DFT results

crystal  symmetry  method  shortest Ba–neighbor distance in the first coordination shell [Å]  maximum distance from Ba to its first-shell neighbors [Å]
Ba$_{2}$BiNbO$_{6}$  C2/m  r2SCAN meta-GGA  2.698  2.828